Computed values

Formula & Symmetry & Case & Theory & N(E) within ~0.2 eV of EF [states/eV per atom] \\
\hline
rhombohedral P2 Y1 Zr1 & R-3m, no. 166 & (10-10) face, 11.0 Å film & r2SCAN+SOC & 0.489 \\
rhombohedral C1 Hf3 N2 Zr1 & R3m, no. 160 & - & TASK & 0.478 \\